Computed values

Calculations on a Ga atom (bonded to 5 O; to 4 O without the defect; 2.37 Å from the defect) at interstitial H (charge -1; as a hydroxyl; nearest metals Ga at 2.4 Å, Zn at 2.5 Å, Ga at 2.7 Å, In at 2.9 Å and Zn at 3.0 Å) in low-density amorphous InGaZnO4 (5.53 g/cm³) with r²SCAN (remark: not checked against measurements; a learned potential made the glass; metals trap two of the electrons, and in HSE06 such forms are almost never as stable as charge +1; includes a lasting rearrangement of the glass; without the cell's charged background, about 0.2 eV higher per unit of positive charge; with the core hole its sign may differ) yield a Ga 1s BE shift (initial state only) vs. mean Ga BE of the defect-free film of -0.30 eV and an initial-state chemical shift of the Ga 1s XPS binding energy from the same atom's defect-free value of 0.04 eV.